Crystal & Functional & Activation energy for fluorine migration by the vacancy mechanism along the most favourable path [eV] \\
\hline
weberite-type Na$_2$MgCrF$_7$ & r²SCAN+U (on a learned potential's structures, which DFT didn't relax again where its forces were small, with any size correction from that potential's own relaxations) & 0.607 \\